Calculated properties

Compound	Space group	Functional	Remark	Refractive index	Birefringence	measured
NbSbO4	Pna21	r²SCAN+D3	of the electrons alone, at long wavelengths	2.39	0.0521	refractive index = 2.419 (stibiocolumbite, single crystal, at 589 nm, middle principal value)